Simulation summary

MgNa<sub>2</sub>SiO<sub>4</sub> in Pc, monoclinic by AMSET without the carriers' screening of phonons (r²SCAN's bands fitted to HSE06's, with spin-orbit coupling) => POP share of the total hole scattering rate at 900 K (pure crystal) 85 %, best-to-worst-axis S²σ ratio at 900 K from AMSET, at the hole concentration that maximises the best-axis S²σ 2.3, maximum p-type power factor along the best axis at 900 K from AMSET 0.6 μW/(cm K²), AMSET electrical conductivity at 900 K for a hole concentration of 10¹⁹ cm⁻³ 0.00 S/cm, hole mobility at p = 10¹⁹ cm⁻³ and 900 K (AMSET) 0.0 cm2/V·s
Tl2Cu2HfS4 in C2/m by AMSET without the carriers' screening of phonons (r²SCAN's bands fitted to HSE06's, with spin-orbit coupling) => POP share of the total hole scattering rate at 900 K (pure crystal) 98 %, best-to-worst-axis S²σ ratio at 900 K from AMSET, at the hole concentration that maximises the best-axis S²σ 2.2, maximum p-type power factor along the best axis at 900 K from AMSET 10.4 μW/(cm K²), AMSET electrical conductivity at 900 K for a hole concentration of 10¹⁹ cm⁻³ 4 S/cm, hole mobility at p = 10¹⁹ cm⁻³ and 900 K (AMSET) 2 cm2/V·s
Ba<sub>3</sub>P<sub>14</sub> in P2<sub>1</sub>/c, monoclinic by AMSET without the carriers' screening of phonons (r²SCAN's bands fitted to HSE06's, with spin-orbit coupling) => POP share of the total hole scattering rate at 900 K (pure crystal) 99 %, best-to-worst-axis S²σ ratio at 900 K from AMSET, at the hole concentration that maximises the best-axis S²σ 1.2, maximum p-type power factor along the best axis at 900 K from AMSET 1.4 μW/(cm K²), AMSET electrical conductivity at 900 K for a hole concentration of 10¹⁹ cm⁻³ 1 S/cm, hole mobility at p = 10¹⁹ cm⁻³ and 900 K (AMSET) 0.0 cm2/V·s
Sn<sub>3</sub>BaS<sub>4</sub> in Pm, monoclinic by AMSET without the carriers' screening of phonons (r²SCAN's bands fitted to HSE06's, with spin-orbit coupling) => POP share of the total hole scattering rate at 900 K (pure crystal) 95 %, best-to-worst-axis S²σ ratio at 900 K from AMSET, at the hole concentration that maximises the best-axis S²σ 10.6, maximum p-type power factor along the best axis at 900 K from AMSET 8.7 μW/(cm K²), AMSET electrical conductivity at 900 K for a hole concentration of 10¹⁹ cm⁻³ 18 S/cm, hole mobility at p = 10¹⁹ cm⁻³ and 900 K (AMSET) 11 cm2/V·s
Ga<sub>2</sub>TeS<sub>2</sub> in I4<sub>1</sub>md, tetragonal by AMSET without the carriers' screening of phonons (r²SCAN's bands fitted to HSE06's, with spin-orbit coupling) => POP share of the total hole scattering rate at 900 K (pure crystal) 95 %, best-to-worst-axis S²σ ratio at 900 K from AMSET, at the hole concentration that maximises the best-axis S²σ 1.4, maximum p-type power factor along the best axis at 900 K from AMSET 3.9 μW/(cm K²), AMSET electrical conductivity at 900 K for a hole concentration of 10¹⁹ cm⁻³ 1 S/cm, hole mobility at p = 10¹⁹ cm⁻³ and 900 K (AMSET) 1 cm2/V·s
wurtzite MgSe in P6<sub>3</sub>mc, hexagonal by AMSET without the carriers' screening of phonons (r²SCAN's bands fitted to HSE06's, with spin-orbit coupling) => POP share of the total hole scattering rate at 900 K (pure crystal) 90 %, best-to-worst-axis S²σ ratio at 900 K from AMSET, at the hole concentration that maximises the best-axis S²σ 1.2, maximum p-type power factor along the best axis at 900 K from AMSET 7.4 μW/(cm K²), AMSET electrical conductivity at 900 K for a hole concentration of 10¹⁹ cm⁻³ 3 S/cm, hole mobility at p = 10¹⁹ cm⁻³ and 900 K (AMSET) 2 cm2/V·s
SnAl<sub>2</sub>Te in I-42d, tetragonal by AMSET without the carriers' screening of phonons (r²SCAN's bands fitted to HSE06's, with spin-orbit coupling) => POP share of the total hole scattering rate at 900 K (pure crystal) 83 %, best-to-worst-axis S²σ ratio at 900 K from AMSET, at the hole concentration that maximises the best-axis S²σ 1.3, maximum p-type power factor along the best axis at 900 K from AMSET 44.0 μW/(cm K²), AMSET electrical conductivity at 900 K for a hole concentration of 10¹⁹ cm⁻³ 48 S/cm, hole mobility at p = 10¹⁹ cm⁻³ and 900 K (AMSET) 30 cm2/V·s
ordered Mg<sub>0.8</sub>Zn<sub>0.2</sub>Se in R3m, rhombohedral by AMSET without the carriers' screening of phonons (r²SCAN's bands fitted to HSE06's, with spin-orbit coupling) => POP share of the total hole scattering rate at 900 K (pure crystal) 90 %, best-to-worst-axis S²σ ratio at 900 K from AMSET, at the hole concentration that maximises the best-axis S²σ 6.3, maximum p-type power factor along the best axis at 900 K from AMSET 5.1 μW/(cm K²), AMSET electrical conductivity at 900 K for a hole concentration of 10¹⁹ cm⁻³ 3 S/cm, hole mobility at p = 10¹⁹ cm⁻³ and 900 K (AMSET) 2 cm2/V·s
HfGeO<sub>3</sub> in R-3, rhombohedral by AMSET without the carriers' screening of phonons (r²SCAN's bands fitted to HSE06's, with spin-orbit coupling) => POP share of the total hole scattering rate at 900 K (pure crystal) 99 %, best-to-worst-axis S²σ ratio at 900 K from AMSET, at the hole concentration that maximises the best-axis S²σ 1.7, maximum p-type power factor along the best axis at 900 K from AMSET 2.6 μW/(cm K²), AMSET electrical conductivity at 900 K for a hole concentration of 10¹⁹ cm⁻³ 7 S/cm, hole mobility at p = 10¹⁹ cm⁻³ and 900 K (AMSET) 4 cm2/V·s
MgLi<sub>2</sub>GeO<sub>4</sub> in Pc, monoclinic by AMSET without the carriers' screening of phonons (r²SCAN's bands fitted to HSE06's, with spin-orbit coupling) => POP share of the total hole scattering rate at 900 K (pure crystal) 80 %, best-to-worst-axis S²σ ratio at 900 K from AMSET, at the hole concentration that maximises the best-axis S²σ 2.4, maximum p-type power factor along the best axis at 900 K from AMSET 1.6 μW/(cm K²), AMSET electrical conductivity at 900 K for a hole concentration of 10¹⁹ cm⁻³ 0.00 S/cm, hole mobility at p = 10¹⁹ cm⁻³ and 900 K (AMSET) 0.0 cm2/V·s
K2ZnSnTe4 in I-42m by AMSET without the carriers' screening of phonons (r²SCAN's bands fitted to HSE06's, with spin-orbit coupling) => POP share of the total hole scattering rate at 900 K (pure crystal) 96 %, best-to-worst-axis S²σ ratio at 900 K from AMSET, at the hole concentration that maximises the best-axis S²σ 1.6, maximum p-type power factor along the best axis at 900 K from AMSET 14.9 μW/(cm K²), AMSET electrical conductivity at 900 K for a hole concentration of 10¹⁹ cm⁻³ 8 S/cm, hole mobility at p = 10¹⁹ cm⁻³ and 900 K (AMSET) 5 cm2/V·s
Ba<sub>3</sub>CO<sub>3</sub>Cl<sub>4</sub> in Pnma, orthorhombic by AMSET without the carriers' screening of phonons (r²SCAN's bands fitted to HSE06's, with spin-orbit coupling) => POP share of the total hole scattering rate at 900 K (pure crystal) 98 %, best-to-worst-axis S²σ ratio at 900 K from AMSET, at the hole concentration that maximises the best-axis S²σ 28.0, maximum p-type power factor along the best axis at 900 K from AMSET 0.6 μW/(cm K²), AMSET electrical conductivity at 900 K for a hole concentration of 10¹⁹ cm⁻³ 0.00 S/cm, hole mobility at p = 10¹⁹ cm⁻³ and 900 K (AMSET) 0.0 cm2/V·s